DFT results

monoclinic Cl9Cr2Cs3Li in C2/m / r2SCAN+U+rVV10 / hole mass (at 3° from [10−1]) 1.9 m_e / hole mass (at 22° from [101]) 4.8 m_e / hole mass (along b) 6.0 m_e
tetragonal AgIrZn2 in P4/mmm, 193Ir Mössbauer spectrum / r2SCAN / isomer shift against Ir metal (Ir) -1.07 mm/s
Sr2Ir2InSi in P4mm / r2SCAN / formation energy -0.6 eV/atom
rhombohedral Br6In2NaU in R3 / r2SCAN+U / formation energy -1.4 eV/atom
Y2NpO6 in Immm / r2SCAN / nearest neighbours (Np–O) 2.13 Å / nearest neighbours (Y–O) 2.29 Å
tetragonal CoIrRh2 in I4/mmm / r2SCAN / nearest neighbours (Co–Ir) 2.66 Å / nearest neighbours (Rh–Rh) 2.66 Å
La4ZnSe3 in I4/mmm / r2SCAN+rVV10 / absorption of a small sphere in water (400 to 700 nm) 27 μm²/μm³ / absorption of a small sphere in water (700 to 1350 nm) 9.9 μm²/μm³
rhombohedral CsCuO8Ru2 in R-3 / r2SCAN+U / electrons per atom (filled shells, Cs 5p) 6.0 / band centre from the Fermi level (filled shells, Cs 5p) -7.97 eV / electrons per atom (filled shells, Cu 3d) 9.3 / band centre from the Fermi level (filled shells, Cu 3d) -3.15 eV / electrons per atom (filled shells, Ru 4d) 5.3 / band centre from the Fermi level (filled shells, Ru 4d) -6.52 eV
hexagonal ClF2Rb in P63/mmc / r2SCAN / electron density of states mass 1.6 m_e / effective density of conduction states at 300 K 5.3e+19 per cm³ / distance to the next conduction band 0.40 eV / hole mass 7.5 m_e / hole density of states mass 11 m_e / effective density of valence states at 300 K 9e+20 per cm³
hexagonal GaPtSr in P63/mmc / r2SCAN / states at the Fermi level 0.57 per eV per atom
CaSi23 in Pm-3n / r2SCAN / mean Bader basin volume (Ca) 13.9 Å³ / mean Bader basin volume (Si) 21.7 Å³
orthorhombic Pd2PtSi in Fmmm / r2SCAN / interband ε2 (0.5 eV) 56 / interband ε2 (0.75 eV) 49 / interband ε2 (1 eV) 44 / interband ε2 (1.25 eV) 34 / interband ε2 (1.5 eV) 30 / interband ε2 (2 eV) 28